Simulation summary

[CHGNet 0.3.0 (machine-learned potential)] FeB [Cmcm], +2.25% shear strain between [100] and [001] (remark: without LO-TO splitting): highest optical phonon frequency at Γ = 628 1/cm
[r2SCAN meta-GGA] Zr2HfCN2 [I4mm]: N(E) within ~0.2 eV of E_F = 0.248 states/eV per atom, orientationally averaged unscreened plasma frequency = 6.334 eV, unscreened plasma energy in the basal plane = 7.090 eV, Drude plasma energy ħω_p along the c axis = 4.453 eV, ⟨ρλ⟩ (orientational average) = 10.99 10⁻¹⁶ Ω m², basal-plane ρλ = 8.961 10⁻¹⁶ Ω m²
[OFR2] InGaNAs [Pmn2_1]: atomic volume = 18.6 Å^3/atom
[r²SCAN+D3(BJ)] VN2S6 [R3], +0.75% isotropic strain within the (0001) plane: ε_zz (z normal to the (0001) plane) = -0.171 %
[HSE06 hybrid DFT] ordered Ba1.5Sr0.5PbS4 [C2]: calculated E_gap = 2.65 eV
[optB86b-vdW] Ti3Si4C7 [R3m], -1% biaxial strain in the (10-10) plane: calculated E_gap = 0.84 eV
[SevenNet-l3i5 (machine-learned potential)] Rb2NaLiSe2 [P-4m2]: E_f = -1.13 eV/atom
[DFT (PBEsol)] ordered Mg0.5Hg0.25Zn0.25Te [Pmm2], +1.6% isotropic strain within the (100) plane (remark: doubtful): ε_s = 12.0
[DFT-LDA] MoRu2Ag [P4/mmm]: N(E) within ~0.2 eV of E_F = 1.265 states/eV per atom, avg. Fermi velocity v_F = 3.804 10⁵ m/s
[HSE06+D3(BJ)] Al4TeSeS2 [R3m], at 1 GPa: calculated E_gap = 0.89 eV
[r2SCAN meta-GGA] CdSr2O3 [Immm] (remark: without LO-TO splitting): highest optical phonon frequency at Γ = 406 1/cm
[SevenNet-0+D3(BJ) (machine-learned potential)] In4LiF5 [I4/m]: E_f = -1.94 eV/atom
[MACE-MPA-0 (machine-learned potential)] AuNi2Y3 [P4/mmm]: lowest optical phonon frequency at Γ (imaginary shown as negative) = 44.97 1/cm
[HISS] hafnium triselenide [P2_1/m], uniaxial strain ε = +1.5% along [010]: calculated E_g^dir = 1.782 eV
[DFT (PBEsol)] Ta5Ti [P2/m]: N(E) within ~0.4 eV of E_F = 1.418 states/eV per atom
[DFT (PBEsol)] NbOs3 [Pm-3m]: atomic volume = 14.7 Å^3/atom
[HSE06 hybrid DFT] SrSc2HfO6 [R3]: calculated E_gap = 6.29 eV
[DFT (PBEsol)] BaNi3 [R-3m], -2% uniaxial strain along [0001] (remark: without LO-TO splitting): highest optical phonon frequency at Γ = 271 1/cm
[r2SCAN meta-GGA] Cs2Sr2PBi [P4mm]: atomic volume = 44.6 Å^3/atom
[DFT (PBEsol)] MoPd3Se5 [R3]: N(E) within ~0.2 eV of E_F = 0.524 states/eV per atom, isotropic shear modulus μ (Hill approximation) = 17.38 GPa, isotropic Young's modulus in the Voigt–Reuss–Hill (VRH) scheme = 49.14 GPa, C11 = 144.8 GPa, C12 = 85.57 GPa, C13 = 69.61 GPa
[r2SCAN meta-GGA] Mg2ZnO3 [I4/mmm], -0.8% uniaxial strain along [001]: atomic volume = 9.4 Å^3/atom
[PET-OMat-S (machine-learned potential)] Mn2FeSi [F-43m] (remark: not the ground state): lowest optical phonon frequency at Γ (imaginary shown as negative) = 258.9 1/cm
[Stillinger-Weber (force field)] ordered CdSe0.2Te0.8 [I-4]: lowest optical phonon frequency at Γ (imaginary shown as negative) = 73.22 1/cm
[HSE06+BSE] HfAl2MgO6 [R3]: exciton binding energy (lowest direct state) = 0.776 eV, optical gap (lowest bright exciton) = 6.205 eV, BSE refractive index at 589 nm = 1.951
[HSE06 hybrid DFT] titanium [Fddd]: N(E) within ~0.2 eV of E_F = 1.046 states/eV per atom, avg. Fermi velocity v_F = 3.219 10⁵ m/s
[DFT (PBEsol)] SnCaNa2STe3 [Cm] (remark: doubtful): harmonic average of the effective mass of holes over crystal directions = 0.974 m_e
[r2SCAN meta-GGA] Ga2AlB2N5 [R3m]: harmonic average of the effective mass of holes over crystal directions = 0.610 m_e
[HSE06 hybrid DFT] silver tungsten sulfide [I-42m], uniaxial strain ε = +1% along [100]: calculated E_g^dir = 2.477 eV
[DFT (PBEsol)] Zn2AuGe [P6_3/mmc]: lowest optical phonon frequency at Γ (imaginary shown as negative) = -103.7 1/cm
[DFT (PBEsol)] Mo2VP3 [R32]: polycrystalline longitudinal elastic wave velocity v_l = 7.707 km s⁻¹, polycrystalline shear wave velocity = 4.473 km s⁻¹, θ_D^el = 616.6 K
[DFT (PBEsol)] HfSiC2 [P6_3mc]: atomic volume = 13.1 Å^3/atom
[DFT (PBEsol)] In2AlGaTe4 [I-42m]: crystal density = 6.048 g/cc, average nearest-neighbor distance ⟨d_NN⟩ = 2.820 angstrom, a-axis length = 8.300 angstrom, unit cell dimension c = 6.670 angstrom, mean distance between the tellurium site and the 2 closest atoms = 2.650 angstrom